First-principles data

Within HSE06, an O vacancy (charge +1; the missing O was bonded to 2 In, 1 Ga and 1 Zn; nearest metals Ga at 1.5 Å, Zn at 2.0 Å, In at 2.1 Å, In at 2.6 Å and Zn at 3.3 Å) in non-crystalline InGaZnO₄ formed by cooling at 3 kelvin per picosecond (remark: not checked against measurements; a learned potential made the glass) is found to have a ΔE vs. the mean of the q+1 and q−1 charge states (state q never stable if ΔE > 0) of 0.38 eV.